With HSE06, we obtain for the (001) face of monoclinic Mo8WNb2 (No. 12) (d_slab = 13.6 Å) a vacuum work function of 3.56 eV.
Calculations on the (101) face of tetragonal ZnAg4Ca5 (No. 123) (d_slab = 7.2 Å) with LDA yield a vacuum work function of 3.37 eV.